compound & space group & case & theory & result \\
\hline
monoclinic HfO$_2$ & P2$_1$/c, no. 14 & substitutional iron impurity at the hafnium site, charge -1, spin 5/2, about C1 symmetry, nucleus: O with 1 Fe at 1.96 Å and 2 Hf at 2.02 to 2.11 Å, 1.96 Å from the atom with the most spin & PBEsol on HSE06 geometries & isotropic ¹⁷O HFCC -13.5 MHz; oxygen-17 anisotropic hyperfine constant b, defined by A∥ = a + 2b -2.64 MHz; electric quadrupole interaction constant eQV_zz/h of O-17 -1.31 MHz; local spin population from Voronoi analysis 0.178 electrons \\
α-quartz SiO$_2$ & - & pair made of a substitutional tin impurity at the silicon site and an oxygen vacancy, charge -1, spin 1/2, about C1 symmetry, nucleus: O with 2 Si at 1.61 to 1.64 Å, 3.66 Å from the atom with the most spin & PBEsol on HSE06 geometries & isotropic ¹⁷O HFCC -27.9 MHz; oxygen-17 anisotropic hyperfine constant b, defined by A∥ = a + 2b -3.33 MHz; electric quadrupole interaction constant eQV_zz/h of O-17 -4.89 MHz; local spin population from Voronoi analysis 0.021 electrons \\
alpha-Al$_2$O$_3$ & R$\bar{3}$c, no. 167 & substitutional carbon impurity at the oxygen site, charge +3, spin 1/2, about C1 symmetry, nucleus: O with 4 Al at 1.85 to 2.00 Å, 2.51 Å from the atom with the most spin & DFT-HSE06 & isotropic ¹⁷O HFCC -16.9 MHz; oxygen-17 anisotropic hyperfine constant b, defined by A∥ = a + 2b -6.69 MHz; electric quadrupole interaction constant eQV_zz/h of O-17 2.78 MHz; η$_Q$ 0.29; local spin population from Voronoi analysis 0.040 electrons; local s-channel spin population (PAW-sphere projection) 0.002 electrons \\